| crystal | case | theory | remark | isotropic ¹⁷O hyperfine coupling [MHz] | principal ¹⁷O hyperfine value (smallest in size) [MHz] | principal ¹⁷O hyperfine value (middle in size) [MHz] | principal ¹⁷O hyperfine value (largest in size) [MHz] |
|---|---|---|---|---|---|---|---|
| amorphous InGaZnO4 of low density (5.53 g/cm³) | O atom (neighbours In at 2.07 Å (which has 5 O), In at 2.13 Å (6 O), In at 2.18 Å (6 O); 2.93 Å from the defect) at an O vacancy (charge +1; the missing O was bonded to 3 In and 1 Ga; nearest metals Ga at 1.8 Å, In at 2.3 Å, In at 2.5 Å, In at 2.7 Å and Ga at 3.3 Å) | LAK on r²SCAN geometries | not checked against measurements; a learned potential made the glass; this form is never the stable one in HSE06 | -69.1 | -58.2 | -59.1 | -89.9 |